CdMg3O4 [P3m1]
functional: SevenNet-0 (machine-learned potential)
VRH shear modulus G: 34.22 GPa
VRH Young's modulus: 92.39 GPa
highest zone-center phonon frequency of the computed cell: 575.9 cm⁻¹
isotropic Poisson ratio (VRH): 0.350
polycrystalline P-wave velocity: 6.191 km s⁻¹
polycrystalline shear wave velocity: 2.974 km s⁻¹

CdO2Zn [R-3m], point defect Cl_O, 7.14% Cl substitution
functional: DFT (r2SCAN)
electronic density of states near the Fermi level (within about 0.4 eV): 0.040 states/eV per atom

BrO2PbSb [I4mm], (100) surface, 3.9 Å slab
functional: DFT (PBE)
specific surface energy: 0.2 J/m²

Al2GaIn2P5 [Cm]
functional: PBE+D3(BJ)
remark: doubtful: it includes the strain energy of another functional's geometry
energy relative to the composition-weighted average of Ga3Al2P5 and In3Al2P5 in their Cm forms: 10.76 meV per atom

PtAu [R-3m], (10-10) surface, 5.7 Å film
functional: DFT (r2SCAN)
electronic density of states near the Fermi level (within about 0.2 eV): 0.964 states/eV per atom

β-cobalt aluminide, point defect Mo_Al, sublattice concentration 1/16
functional: DFT (PBEsol)
remark: doubtful
net magnetic moment of the simulation cell (spin only): 2.671 Bohr magnetons

sodium hydroxide, point defect P_O in a sheet, 25% P substitution
functional: DFT (r2SCAN)
net magnetic moment of the simulation cell (spin only): 1 Bohr magnetons

chromium gallium carbide MAX phase [P63/mmc]
functional: DFT (r2SCAN)
electronic density of states near the Fermi level (within about 0.2 eV): 0.710 states/eV per atom

ScTaO4 [C2/c]
functional: PBE0
computed widest gap in the density of states around EF: 6.161 eV
computed E_LUMO − E_HOMO: 6.161 eV

MoNb2W3 [P3m1]
functional: PET-MAD-S 1.6 (machine-learned potential)
K0: 185 GPa

NiPdSi2 [P21/m], (001) surface, 11.8 Å slab
functional: DFT (PBE)
average nearest-neighbor distance: 2.330 Å
slab thickness d between the centres of the outermost atoms: 10.65 Å
closest atom–atom distance: 2.288 Å

Ba3P4 [Fdd2], (010) surface, 13.8 Å slab
functional: DFT (PBE)
valence band maximum below the vacuum level: 2.8 eV

Al2N3Ti [Pmmn]
functional: DFT (PBEsol)
electronic density of states near the Fermi level (within about 0.4 eV): 0.167 states/eV per atom

O4SiSn [Cmmm], point defect V_Si^0, supercell size: 24 atoms, reference: pure elements
functional: DFT (PBEsol)
E_form: 13.5 eV

Al2Ga2InN6Sc [Cm]
functional: DFT (r2SCAN)
me*: 0.25 mₑ

AlN5Sc3Y [R3m], point defect C_N (site 1 of 5), sublattice concentration 1/15
functional: DFT (PBEsol)
remark: doubtful: it includes the strain energy of another functional's geometry
ΔE_sub: 4.3 eV

bismuthinite (bismuth sulfide) [Pnma], 2D slab, 1 ML
functional: HSE06@PBE
computed Eg: 2.2 eV
experimental value: bulk Bi2S3 (Pnma): band gap 1.3 eV (298 K)

beta-cobalt, (311) surface, 10.4 Å slab
functional: DFT (LDA)
electronic density of states near the Fermi level (within about 0.2 eV): 1.117 states/eV per atom
spin polarisation of the electronic states near the Fermi level: -71.38 %
maximum local spin moment: 1.839 Bohr magnetons

Sb4Sc2Se6Te3 [P1]
functional: r2SCAN+D3(BJ)
lattice constant a: 4.020 Å
b: 10.87 Å
cell length c: 10.88 Å

Cu2GaSr [R-3m], (11-20) surface, 8.4 Å slab
functional: PET-MAD-S 1.6 (machine-learned potential)
specific surface energy: 1.1 J/m²

krutaite (copper diselenide), (001) surface, 12.0 Å slab
functional: DFT (PBE)
electron work function: 5.0 eV

cubic scandium dodecaboride, (001) surface, 3.7 Å slab
functional: PW91
computed Eg: 0.0 eV
experimental value: bulk ScB12 (phase not stated): band gap 0 eV (a metal, no gap)

Ge5N8Sn [F-43m], point defect Ge_N^0 (next to 3 Ge and 1 Sn), supercell size: 28 atoms, reference: pure elements
functional: DFT (PBE)
E_form: 6.4 eV

silver chloride, (001)-oriented film, approximately 11 Å thick, with Li on the outermost Ag sites
functional: DFT (LDA)
conduction band minimum below the vacuum level: 3.8 eV